At the r2SCAN level, Ni3Sn4 (space group C2/m) shows an rms atomic displacement of nickel per Cartesian direction at 298 K of 0.083 Å and an rms atomic displacement of tin per Cartesian direction at 298 K of 0.080 Å.

According to r2SCAN+U, fayalite (iron(II) orthosilicate) has an rms atomic displacement of iron per Cartesian direction at 298 K of 0.078 Å, an rms atomic displacement of silicon per Cartesian direction at 298 K of 0.067 Å and an rms atomic displacement of oxygen per Cartesian direction at 298 K of 0.085 Å.

At the r2SCAN level, CoNb3S6 (space group P6322) shows an rms atomic displacement of cobalt per Cartesian direction at 298 K of 0.082 Å, an rms atomic displacement of niobium per Cartesian direction at 298 K of 0.063 Å and an rms atomic displacement of sulfur per Cartesian direction at 298 K of 0.071 Å.

At the r2SCAN+U level, Ca2NiTiO6 (space group R-3) shows an rms atomic displacement of calcium per Cartesian direction at 298 K of 0.088 Å, an rms atomic displacement of nickel per Cartesian direction at 298 K of 0.048 Å, an rms atomic displacement of titanium per Cartesian direction at 298 K of 0.061 Å and an rms atomic displacement of oxygen per Cartesian direction at 298 K of 0.086 Å.

According to r2SCAN, FeCo3Al4 (space group P4/mmm) has an rms atomic displacement of iron per Cartesian direction at 298 K of 0.064 Å, an rms atomic displacement of cobalt per Cartesian direction at 298 K of 0.058 Å and an rms atomic displacement of aluminum per Cartesian direction at 298 K of 0.063 Å.

According to r2SCAN, Ga4SnS7 (space group Pc) has an rms atomic displacement of gallium per Cartesian direction at 298 K of 0.107 Å, an rms atomic displacement of tin per Cartesian direction at 298 K of 0.143 Å and an rms atomic displacement of sulfur per Cartesian direction at 298 K of 0.119 Å.

According to r2SCAN, alpha-beryllium dihydride has an rms atomic displacement of beryllium per Cartesian direction at 298 K of 0.109 Å and an rms atomic displacement of hydrogen per Cartesian direction at 298 K of 0.170 Å.

At the r2SCAN level, ZnAlCr4S8 (space group F-43m) shows an rms atomic displacement of zinc per Cartesian direction at 298 K of 0.091 Å, an rms atomic displacement of aluminum per Cartesian direction at 298 K of 0.080 Å, an rms atomic displacement of chromium per Cartesian direction at 298 K of 0.076 Å and an rms atomic displacement of sulfur per Cartesian direction at 298 K of 0.080 Å.

At the r2SCAN+rVV10 level, Na4HgP2 (space group R-3m) shows an rms atomic displacement of sodium per Cartesian direction at 298 K of 0.154 Å, an rms atomic displacement of mercury per Cartesian direction at 298 K of 0.132 Å and an rms atomic displacement of phosphorus per Cartesian direction at 298 K of 0.122 Å.

According to r2SCAN+U, Li2CrVO4 (space group C2/m) has an rms atomic displacement of lithium per Cartesian direction at 298 K of 0.117 Å, an rms atomic displacement of chromium per Cartesian direction at 298 K of 0.057 Å, an rms atomic displacement of vanadium per Cartesian direction at 298 K of 0.059 Å and an rms atomic displacement of oxygen per Cartesian direction at 298 K of 0.069 Å.

At the r2SCAN level, Li3Sc(BO3)2 (space group P21/c) shows an rms atomic displacement of lithium per Cartesian direction at 298 K of 0.120 Å, an rms atomic displacement of scandium per Cartesian direction at 298 K of 0.070 Å, an rms atomic displacement of boron per Cartesian direction at 298 K of 0.073 Å and an rms atomic displacement of oxygen per Cartesian direction at 298 K of 0.086 Å.

According to r2SCAN+rVV10, yellow-phase CsSnI3 (space group Pnma) has an rms atomic displacement of cesium per Cartesian direction at 298 K of 0.175 Å, an rms atomic displacement of tin per Cartesian direction at 298 K of 0.160 Å and an rms atomic displacement of iodine per Cartesian direction at 298 K of 0.167 Å.

According to r2SCAN+U, Sr2WMoO6 (space group P21/c) has an rms atomic displacement of strontium per Cartesian direction at 298 K of 0.084 Å, an rms atomic displacement of tungsten per Cartesian direction at 298 K of 0.052 Å, an rms atomic displacement of molybdenum per Cartesian direction at 298 K of 0.053 Å and an rms atomic displacement of oxygen per Cartesian direction at 298 K of 0.087 Å.

At the r2SCAN+rVV10 level, Sr2SeS (space group R-3m) shows an rms atomic displacement of strontium per Cartesian direction at 298 K of 0.093 Å, an rms atomic displacement of selenium per Cartesian direction at 298 K of 0.093 Å and an rms atomic displacement of sulfur per Cartesian direction at 298 K of 0.094 Å.

According to r2SCAN, Bi6RuO12 (space group P-1) has an rms atomic displacement of bismuth per Cartesian direction at 298 K of 0.090 Å, an rms atomic displacement of ruthenium per Cartesian direction at 298 K of 0.084 Å and an rms atomic displacement of oxygen per Cartesian direction at 298 K of 0.115 Å.

According to r2SCAN, LiLa2SbO6 (space group P21/c) has an rms atomic displacement of lithium per Cartesian direction at 298 K of 0.129 Å, an rms atomic displacement of lanthanum per Cartesian direction at 298 K of 0.077 Å, an rms atomic displacement of antimony per Cartesian direction at 298 K of 0.061 Å and an rms atomic displacement of oxygen per Cartesian direction at 298 K of 0.089 Å.

According to r2SCAN, Sr3MoO6 (space group R-3) has an rms atomic displacement of strontium per Cartesian direction at 298 K of 0.085 Å, an rms atomic displacement of molybdenum per Cartesian direction at 298 K of 0.071 Å and an rms atomic displacement of oxygen per Cartesian direction at 298 K of 0.092 Å.

According to r2SCAN, Y2MgZrO6 (space group P21/c) has an rms atomic displacement of yttrium per Cartesian direction at 298 K of 0.073 Å, an rms atomic displacement of magnesium per Cartesian direction at 298 K of 0.071 Å, an rms atomic displacement of zirconium per Cartesian direction at 298 K of 0.062 Å and an rms atomic displacement of oxygen per Cartesian direction at 298 K of 0.081 Å.

According to r2SCAN, SrNi2Si (space group Pmmn) has an rms atomic displacement of strontium per Cartesian direction at 298 K of 0.106 Å, an rms atomic displacement of nickel per Cartesian direction at 298 K of 0.086 Å and an rms atomic displacement of silicon per Cartesian direction at 298 K of 0.088 Å.

At the r2SCAN level, TbCl2F (space group C2/c) shows an rms atomic displacement of terbium per Cartesian direction at 298 K of 0.084 Å, an rms atomic displacement of chlorine per Cartesian direction at 298 K of 0.113 Å and an rms atomic displacement of fluorine per Cartesian direction at 298 K of 0.124 Å.

At the r2SCAN+rVV10 level, Ba4TeSe3 (space group Pmmm) shows an rms atomic displacement of barium per Cartesian direction at 298 K of 0.109 Å, an rms atomic displacement of tellurium per Cartesian direction at 298 K of 0.106 Å and an rms atomic displacement of selenium per Cartesian direction at 298 K of 0.112 Å.

At the r2SCAN level, LiHoP4O12 (space group C2/c) shows an rms atomic displacement of lithium per Cartesian direction at 298 K of 0.114 Å, an rms atomic displacement of holmium per Cartesian direction at 298 K of 0.074 Å, an rms atomic displacement of phosphorus per Cartesian direction at 298 K of 0.074 Å and an rms atomic displacement of oxygen per Cartesian direction at 298 K of 0.098 Å.

According to r2SCAN+rVV10, cesium hexachloroselenate(IV) (Cs2SeCl6) (space group Fm-3m) has an rms atomic displacement of cesium per Cartesian direction at 298 K of 0.155 Å, an rms atomic displacement of selenium per Cartesian direction at 298 K of 0.128 Å and an rms atomic displacement of chlorine per Cartesian direction at 298 K of 0.154 Å.

At the r2SCAN level, Er3Au3Sb4 (space group I-43d) shows an rms atomic displacement of erbium per Cartesian direction at 298 K of 0.095 Å, an rms atomic displacement of gold per Cartesian direction at 298 K of 0.095 Å and an rms atomic displacement of antimony per Cartesian direction at 298 K of 0.084 Å.

According to r2SCAN+U, MnSc2TeO8 (space group Cmmm) has an rms atomic displacement of manganese per Cartesian direction at 298 K of 0.055 Å, an rms atomic displacement of scandium per Cartesian direction at 298 K of 0.064 Å, an rms atomic displacement of tellurium per Cartesian direction at 298 K of 0.051 Å and an rms atomic displacement of oxygen per Cartesian direction at 298 K of 0.074 Å.

According to r2SCAN+rVV10, Mg2HgCdSe4 (space group I-42m) has an rms atomic displacement of magnesium per Cartesian direction at 298 K of 0.133 Å, an rms atomic displacement of mercury per Cartesian direction at 298 K of 0.168 Å, an rms atomic displacement of cadmium per Cartesian direction at 298 K of 0.145 Å and an rms atomic displacement of selenium per Cartesian direction at 298 K of 0.126 Å.

At the r2SCAN+rVV10 level, erbium trichloride (ErCl3) (space group C2/m) shows an rms atomic displacement of erbium per Cartesian direction at 298 K of 0.157 Å and an rms atomic displacement of chlorine per Cartesian direction at 298 K of 0.180 Å.

At the r2SCAN level, Bi6SeO12 (space group R-3) shows an rms atomic displacement of bismuth per Cartesian direction at 298 K of 0.092 Å, an rms atomic displacement of selenium per Cartesian direction at 298 K of 0.091 Å and an rms atomic displacement of oxygen per Cartesian direction at 298 K of 0.118 Å.

According to r2SCAN+U, Na2UF6 (space group P-3) has an rms atomic displacement of sodium per Cartesian direction at 298 K of 0.150 Å, an rms atomic displacement of uranium per Cartesian direction at 298 K of 0.073 Å and an rms atomic displacement of fluorine per Cartesian direction at 298 K of 0.114 Å.

At the r2SCAN level, zirconium monosulfide (ZrS) (space group P4/nmm) shows an rms atomic displacement of zirconium per Cartesian direction at 298 K of 0.092 Å and an rms atomic displacement of sulfur per Cartesian direction at 298 K of 0.090 Å.

According to r2SCAN, zinc metavanadate (ZnV2O6) (space group P-1) has an rms atomic displacement of zinc per Cartesian direction at 298 K of 0.087 Å, an rms atomic displacement of vanadium per Cartesian direction at 298 K of 0.071 Å and an rms atomic displacement of oxygen per Cartesian direction at 298 K of 0.090 Å.

According to r2SCAN, o-Ni4B3 has an rms atomic displacement of nickel per Cartesian direction at 298 K of 0.064 Å and an rms atomic displacement of boron per Cartesian direction at 298 K of 0.071 Å.